DFT results

With transition-state theory on optB88-vdW//r²SCAN+rVV10, we obtain for the reaction Ge-H* + SiH3Cl → Ge-Cl* + SiH4 on Ge(100)-(2×1), with one H on each dimer atom (1.28 nm² cell, gas at 10 Pa) (remark: not checked against measurements) a base-10 logarithm of the product desorption rate constant in s⁻¹ at 250 °C of 12.9.
Calculations on the reaction C3H9OSi* + H* → C3H10OSi at a full inhibitor layer of (dimethylamino)trimethylsilane (bound by SiMe3(NMe2) + H* → SiC3H9* + C2H7N; 2.7 per nm²) on amorphous Al₂O₃ with 7.2×10¹⁴ OH/cm² (surface cell area 1.11 nm²) with transition-state theory on r²SCAN+rVV10 (remark: this method missed its lab check on layers' densities and losses; one patch of a glass that a learned potential made; the slab has a lower form) yield a base-10 logarithm of the product desorption rate constant in s⁻¹ at 250 °C of 8.9.
With transition-state theory on r²SCAN+rVV10, we obtain for the reaction [C8H11O2Si]* + Mo(CO)6 → [C8H11O2Si]Mo(CO)5* + CO at a full inhibitor layer of trimethoxy(phenyl)silane (bound by SiPh(OMe)3 + H* → SiC8H11O2* + CH4O; 2.1 per nm²) on amorphous SiO₂ with 4.1×10¹⁴ OH/cm² (surface cell area 1.45 nm², p = 10 Pa) (remark: not checked against measurements; one patch of a glass that a learned potential made; the slab has a lower form; with estimated vibrations) a base-10 logarithm of the product desorption rate constant in s⁻¹ at 250 °C of 12.1 and a log10 of the reactive sticking probability at 250 °C of -10.4.
Calculations on the reaction O-H* + Ru(EtCp)2 → O-Ru(EtCp)* + EtCpH (Ru(EtCp)2 = bis(ethylcyclopentadienyl)ruthenium) at a full inhibitor layer of (dimethylamino)trimethylsilane (bound by SiMe3(NMe2) + H* → SiC3H9* + C2H7N; 2.7 per nm²) on amorphous WO3 with 4.1 OH per nm² (a model of tungsten's native oxide) (1.46 nm² cell, gas at 10 Pa) with transition-state theory on optB88-vdW//r²SCAN+rVV10 (remark: not checked against measurements; one patch of a glass that a learned potential made; with estimated vibrations) yield a base-10 logarithm of the product desorption rate constant in s⁻¹ at 250 °C of 12.2.
Calculations on the reaction C4H12NSi* + H2 → C4H13NSi + H* at a full inhibitor layer of bis(dimethylamino)dimethylsilane (bound by SiMe2(NMe2)2 → SiC4H12N* + C2H6N*; 1.1 per nm²) on bare (100) face of TiN (surface cell area 1.78 nm², p = 10 Pa) with transition-state theory on r²SCAN+rVV10 (remark: this method missed its lab check on layers' densities and losses; its electronic state is in doubt; other bonds change too) yield a base-10 logarithm of the product desorption rate constant in s⁻¹ at 250 °C of 7.8 and a log10 of the reactive sticking probability at 250 °C of -25.4.
Calculations on the reaction C2F3O2* + H* → CHF3 + CO2* at a full inhibitor layer of CF3COOH (bound by CF3COOH + NH2* → C2O2F3* + NH3; 3.4 per nm²) on a-Si₃N₄ with 4.3 NH₂/nm² and 4.3 NH/nm² (surface cell area 1.16 nm²) with transition-state theory on r²SCAN+rVV10 (remark: this method missed its lab check on layers' densities and losses; its edge-sharing tetrahedra may be unusually reactive; one patch of a glass that a learned potential made; the slab has a lower form) yield a base-10 logarithm of the product desorption rate constant in s⁻¹ at 250 °C of 11.7.
Calculations on the reaction O-H* + MoO2Cl2 → O-MoO2Cl* + HCl at a full inhibitor layer of aniline (bound by aniline + OH* → C6H6N* + H2O; 2.7 per nm²) on amorphous TiO₂ with 4.1×10¹⁴ OH/cm² (surface cell area 1.46 nm², p = 10 Pa) with transition-state theory on r²SCAN+rVV10 (remark: not checked against measurements; one patch of a glass that a learned potential made; with estimated vibrations) yield a base-10 logarithm of the product desorption rate constant in s⁻¹ at 400 °C of 11.7 and a log10 of the reactive sticking probability at 400 °C of 0.0.
Calculations on the reaction C5H14NSi* + H2O → SiMe3(NMe2) + OH* at a full inhibitor layer of (dimethylamino)trimethylsilane (bound by SiMe3(NMe2) → SiC5H14N* + ½ H2; 1.9 per nm²) on bare Ru(0001) (1.57 nm² cell, gas at 10 Pa) with transition-state theory on r²SCAN+rVV10 (remark: this method missed its lab check on layers' densities and losses) yield a base-10 logarithm of the product desorption rate constant in s⁻¹ at 250 °C of 8.0 and a log10 of the reactive sticking probability at 250 °C of -6.5.
Calculations on the reaction Cl* + SiH2Cl2 → H* + SiHCl3 on Si₀.₅Ge₀.₅(100)-(2×1) slab with one Cl adsorbed on each atom of the surface dimers (surface cell area 1.22 nm², p = 10 Pa) with transition-state theory on optB88-vdW//r²SCAN+rVV10 (remark: not checked against measurements; one random arrangement of the alloy) yield a base-10 logarithm of the product desorption rate constant in s⁻¹ at 250 °C of 12.9.
With transition-state theory on r²SCAN+rVV10, we obtain for the reaction C11H19O2* + H* → Hthd at a full inhibitor layer of 2,2,6,6-tetramethyl-3,5-heptanedione (enol) (bound by Hthd + OH* → C11H19O2* + H2O; 1.7 per nm²) on amorphous HfO2 with 6.7 OH per nm² (1.19 nm² cell) (remark: this method missed its lab check on layers' densities and losses; one patch of a glass that a learned potential made) a base-10 logarithm of the product desorption rate constant in s⁻¹ at 250 °C of 9.9.
With transition-state theory on optB88-vdW//r²SCAN+rVV10, we obtain for the reaction Ru(chd)(CO)3 → Ru(chd)(CO)2* + CO (Ru(chd)(CO)3 = tricarbonyl(1,3-cyclohexadiene)ruthenium) on Si(100)-(2×1), with one H on each dimer atom (1.18 nm² cell, gas at 10 Pa) (remark: not checked against measurements) a base-10 logarithm of the product desorption rate constant in s⁻¹ at 250 °C of 12.5.
Calculations on the reaction [C6H5N]H* + SiH2(NEt2)2 → [C6H5N]SiH2(NEt2)* + HNEt2 (SiH2(NEt2)2 = bis(diethylamino)silane) at a full inhibitor layer of aniline (bound by aniline → C6H6N* + ½ H2; 2.6 per nm²) on clean Mo(110) (surface cell area 1.54 nm², p = 10 Pa) with transition-state theory on optB88-vdW//r²SCAN+rVV10 (remark: not checked against measurements; with estimated vibrations) yield a base-10 logarithm of the product desorption rate constant in s⁻¹ at 250 °C of 12.1.
With transition-state theory on r²SCAN+rVV10, we obtain for the reaction C4H12NSi* + H2O → C4H13NOSi + H* at a full inhibitor layer of bis(dimethylamino)dimethylsilane (bound by SiMe2(NMe2)2 → SiC4H12N* + C2H6N*; 1.3 per nm²) on clean W(110) (surface cell area 1.48 nm², p = 10 Pa) (remark: this method missed its lab check on layers' densities and losses) a base-10 logarithm of the product desorption rate constant in s⁻¹ at 250 °C of 6.0 and a log10 of the reactive sticking probability at 250 °C of -2.2.